First-principles data

formula & system & method & shortest Ti-Cu distance from the solute [Å] & net Bader charge of the Ti solute [e] & atomic volume of the Ti solute (Voronoi) [Å3] \\
\hline
Ti at the Σ27 (115) symmetric tilt grain boundary (tilt axis [1$\bar{1}$0]) in fcc Cu & most stable site, solute coverage of 1 atom per 1.00 nm² & r2SCAN meta-GGA & 2.55 & 1.41 & 13.2 \\